We ran r²SCAN molecular dynamics on the arsenic recoil atom in aluminum arsenide (F-43m, #216) (struck atom bonded to 4 Al, 14.3 eV transferred, single event, 144 atoms per cell, 0 K, initial momentum along [1 0.08 0.09], 55° off the direction to a bonded atom, Al lying 4.5 Å downrange at a lateral offset of 1.5 Å) and found that its PKA displacement at t = 60.81 fs is 2.73 Å, its PKA displacement at t = 92.33 fs is 3.37 Å, its PKA displacement at t = 136.15 fs is 3.65 Å, its PKA displacement at t = 204.33 fs is 3.78 Å and its PKA displacement at t = 301.72 fs is 3.87 Å.
When a recoiling N atom in GaN (P63mc) (wurtzite structure, bonded to 4 Ga, 192-atom cell at 0 K, kicked about 3° off [10-10], 59° from pointing at a bonded neighbour, on a line that passes 0.5 Å from the Ga atom 3.7 Å ahead, one trajectory after a recoil of 20.6 eV) is calculated with r²SCAN molecular dynamics, the PKA displacement at t = 292.6 fs is 4.62 Å and the PKA displacement at t = 439.21 fs is 4.55 Å.